Q: What does DD-PBE0 on HSE06 geometries give for ruthenium on the titanium site in tetragonal TiSrO3 (charge +2, spin 1, about C1 symmetry, nucleus: Sr with 12 O at 2.65 to 2.86 Å, 3.4 Å from the atom with the most spin) (remark: some of the distortion may be the host's own; the isotropic part lacks core polarization)?
A: The isotropic ⁸⁷Sr hyperfine coupling a is -0.87 MHz and the axial ⁸⁷Sr hyperfine coupling b (A∥ = a + 2b) is -0.20 MHz.